DFT results

Meep, on r2SCAN gives Hf2NiN2 in No. 164 an extinction ratio of the wire grid at 365 nm of 22.1 dB and an optical transmission through the wire-grid polarizer (WGP) at 365 nm of 65 %.
Meep, on r2SCAN predicts that Zr2Co2In in P4/mbm (gap: HSE06, wavelength: 365, period: 100, width: 30, height: 150) has an extinction ratio of the wire grid at 365 nm of 34.2 dB and an optical transmission through the wire-grid polarizer (WGP) at 365 nm of 67 %.
Meep, on r2SCAN gives SnSm4S2 in No. 63 an extinction ratio of the wire grid at 365 nm of 19.3 dB and an optical transmission through the wire-grid polarizer (WGP) at 365 nm of 64 %.
Meep, on r2SCAN+rVV10 gives AlHo2S in No. 166 an extinction ratio of the wire grid at 365 nm of 19.1 dB and an optical transmission through the wire-grid polarizer (WGP) at 365 nm of 64 %.
Meep, on r2SCAN predicts that V2Cu in Immm has an extinction ratio of the wire grid at 365 nm of 33.8 dB and an optical transmission through the wire-grid polarizer (WGP) at 365 nm of 67 %.
Meep, on r2SCAN predicts that Zr4HfC5 in No. 87 has an extinction ratio of the wire grid at 365 nm of 23.6 dB and an optical transmission through the wire-grid polarizer (WGP) at 365 nm of 66 %.
Meep, on PBEsol predicts that Pr5GeSi2 in I4/mcm (gap: HSE06, wavelength: 365, period: 100, width: 30, height: 150) has an extinction ratio of the wire grid at 365 nm of 30.0 dB and an optical transmission through the wire-grid polarizer (WGP) at 365 nm of 65 %.
Meep, on r2SCAN predicts that Sc4SbTe3 in I4/mmm has an extinction ratio of the wire grid at 365 nm of 19.6 dB and an optical transmission through the wire-grid polarizer (WGP) at 365 nm of 69 %.
Meep, on r2SCAN gives YFe2Ge2 in I4/mmm an extinction ratio of the wire grid at 365 nm of 24.4 dB and an optical transmission through the wire-grid polarizer (WGP) at 365 nm of 66 %.
Meep, on r2SCAN+rVV10 gives Sn2InPd in No. 64 an extinction ratio of the wire grid at 365 nm of 27.5 dB and an optical transmission through the wire-grid polarizer (WGP) at 365 nm of 72 %.
Meep, on r2SCAN predicts that PbMgBa in No. 129 has an extinction ratio of the wire grid at 365 nm of 30.2 dB and an optical transmission through the wire-grid polarizer (WGP) at 365 nm of 68 %.
Meep, on r2SCAN predicts that pyrite-type PbO2 has an extinction ratio of the wire grid at 365 nm of 9.3 dB and an optical transmission through the wire-grid polarizer (WGP) at 365 nm of 80 %.
Meep, on r2SCAN+U gives fingerite (V6Cu11O26) (gap: own, wavelength: 365, period: 100, width: 30, height: 150) an extinction ratio of the wire grid at 365 nm of 8.7 dB and an optical transmission through the wire-grid polarizer (WGP) at 365 nm of 81 %.
Meep, on r2SCAN with the gap of G₀W₀@r2SCAN gives ZnGaPS in R3m (gap: G0W0, wavelength: 365, period: 100, width: 30, height: 150) an extinction ratio of the wire grid at 365 nm of 2.4 dB and an optical transmission through the wire-grid polarizer (WGP) at 365 nm of 93 %.
Meep, on r2SCAN predicts that HgHo6Se4 in No. 63 has an extinction ratio of the wire grid at 365 nm of 13.3 dB and an optical transmission through the wire-grid polarizer (WGP) at 365 nm of 64 %.
Meep, on r2SCAN predicts that Y3HfN4 in Cmmm has an extinction ratio of the wire grid at 365 nm of 12.0 dB and an optical transmission through the wire-grid polarizer (WGP) at 365 nm of 75 %.
Meep, on r2SCAN with the gap of HSE06 predicts that W2InRbO8 in No. 164 has an extinction ratio of the wire grid at 365 nm of 0.0 dB and an optical transmission through the wire-grid polarizer (WGP) at 365 nm of 96 %.
Meep, on r2SCAN predicts that In3Cu2La3 in No. 63 has an extinction ratio of the wire grid at 365 nm of 22.5 dB and an optical transmission through the wire-grid polarizer (WGP) at 365 nm of 65 %.
Meep, on r2SCAN gives famatinite-type Cu3AsSe4 an extinction ratio of the wire grid at 365 nm of 18.4 dB and an optical transmission through the wire-grid polarizer (WGP) at 365 nm of 66 %.
Meep, on r2SCAN gives PaZnGa in P63/mmc an extinction ratio of the wire grid at 365 nm of 25.8 dB and an optical transmission through the wire-grid polarizer (WGP) at 365 nm of 65 %.
Meep, on r2SCAN predicts that Bi2ZnSr in No. 139 has an extinction ratio of the wire grid at 365 nm of 31.6 dB and an optical transmission through the wire-grid polarizer (WGP) at 365 nm of 66 %.
Meep, on r2SCAN predicts that Ir3NiO6 in No. 10 has an extinction ratio of the wire grid at 365 nm of 12.4 dB and an optical transmission through the wire-grid polarizer (WGP) at 365 nm of 75 %.
Meep, on r2SCAN predicts that Zn5Sr2Si3 in No. 99 has an extinction ratio of the wire grid at 365 nm of 35.2 dB and an optical transmission through the wire-grid polarizer (WGP) at 365 nm of 66 %.
Meep, on r2SCAN predicts that Sc2CoGeSi in C2/m has an extinction ratio of the wire grid at 365 nm of 26.7 dB and an optical transmission through the wire-grid polarizer (WGP) at 365 nm of 65 %.